Computed values

BaZnO2 in Pna21, (010) surface, 7.3 Å film by HSE12 → electron affinity 1.20 eV
wolframite-type MoNiO4 in P2/c, monoclinic, iridium incorporated on the nickel sublattice, 1 of 4 replaced by DFT-PBEsol (remark: not the ground state) → net spin moment of the cell 5 μB, largest spin moment on one atom 1.345 μB
Y8InSe4 in I4/m by DFT-r2SCAN → lattice constant a 13.40 Å, lattice constant c 3.981 Å, density 5.301 g/cm³, mean distance to the nearest neighbour 2.862 Å, shortest distance between two atoms 2.811 Å
Co2NiSi2Ti in Pmn21, orthorhombic by DFT-PBEsol → density of states within about 0.4 eV of the Fermi level 0.771 states/eV per atom
CrMn3Mo2 in R-3m, rhombohedral, vanadium incorporated on the chromium sublattice, 1 of 4 replaced by HSE12s (remark: doubtful: the cell isn't fully relaxed) → density of states within about 0.4 eV of the Fermi level 0.597 states/eV per atom
SSe3TaW in P-3m1, trigonal, antimony incorporated on the selenium sublattice (site 2 of 3), 1 of 18 replaced by r²SCAN+D3(BJ) → lattice constant a 3.322 Å, lattice constant c 26.03 Å, mean distance from the doped site to its 3 nearest neighbours 2.896 Å, change in volume per atom 0.346 %
Re4Si2Y in P42/mnm, tetragonal, (001)-oriented surface, 10.3 Å thick film by DFT-r2SCAN → density of states within about 0.2 eV of the Fermi level 0.479 states/eV per atom
Pt3RhSi4Zr2 in P-4m2, tetragonal by PBEsol+DMFT → largest lasting moment of a d shell in the paramagnet 0.062 μB, largest instantaneous moment of a d shell 1.185 μB